{"formula": "Mn₂Fr₂BrCl₅", "sg": "Amm2, No. 38", "case": "+2.4% uniaxial deformation along [100], cell otherwise fixed", "xc": "HSE06", "remark": "not the ground state", "calculated band gap [eV]": 4.4}
{"formula": "RhNiMg2", "sg": "P4/mmm", "xc": "MACE-MPA-0 (machine-learned potential)", "formation energy [eV per atom]": -0.3}
{"formula": "CuTi₃", "sg": "Pm3̄n, No. 223", "case": "constrained to the Ti₃Au lattice", "xc": "PBEsol", "remark": "without LO-TO splitting", "highest zone-center phonon [cm⁻¹]": 286}
{"formula": "Ba₄TeSe₃", "sg": "R3̄m, No. 166", "xc": "PBEsol", "formation energy [eV per atom]": -2.0}
{"formula": "3R-WS2", "sg": "R3m", "case": "+4.5% biaxial strain in the (0001) plane, other dimensions held", "xc": "PET-OMat-S+D3(BJ) (machine-learned potential)", "energy relative to the unstrained cell [meV/atom]": 57.74, "mean in-plane stress, positive in tension [GPa]": 10.94}
{"formula": "ZrPtAl", "sg": "P63/mmc", "xc": "SevenNet-0 (machine-learned potential)", "elastic constant C44 [GPa]": 34.23, "Poisson's ratio (Hill average)": 0.397, "longitudinal speed of sound in a polycrystal [km/s]": 4.458, "transverse speed of sound in a polycrystal [km/s]": 1.842, "elastic Debye temperature [K]": 238.8}
{"formula": "ZnGeN2", "sg": "R-3m", "xc": "PBEsol", "remark": "doubtful", "static dielectric constant": 59}
{"formula": "MgSb₄O₈", "sg": "P1̄, No. 2", "xc": "OFR2", "electron effective mass [electron masses]": 1.14}
{"formula": "AlCuZr", "sg": "P6₃/mmc, No. 194", "xc": "r2SCAN", "resistivity times mean free path, ρλ (along c) [10⁻¹⁶ Ω m²]": 10.85}
{"formula": "Sc₂Ba₂O₅", "sg": "C2/m, No. 12", "xc": "LDA", "remark": "doubtful: it includes the strain energy of another functional's geometry", "formation energy [eV per atom]": -3.4}
{"formula": "NaCu3SSe", "sg": "P3m1", "xc": "PET-OMAD-S (machine-learned potential)", "bulk modulus [GPa]": 20}
{"formula": "Ba2Ta2Se2OF2", "sg": "I4/mmm", "case": "on the lattice of Ba2V2Se2OF2", "xc": "PBEsol", "remark": "doubtful: it relaxed to a cell whose proportions differ from the given one's by over 8%", "density of states within about 0.2 eV of the Fermi level [states/eV per atom]": 0.440}
{"formula": "Sr₂BaS₃", "sg": "Immm, No. 71", "xc": "PBEsol", "bulk modulus [GPa]": 50}
{"formula": "ZnSe", "xc": "r2SCAN", "highest zone-centre vibration of the computed cell [cm⁻¹]": 210.0}
{"formula": "AgBaSi₂P₃", "sg": "P2₁/m, No. 11", "xc": "r2SCAN", "static dielectric constant": 15}
{"formula": "MnNi3S4", "sg": "P-43m", "case": "-0.75% biaxial strain in the (110) plane", "xc": "HSE06", "calculated band gap [eV]": 0.0}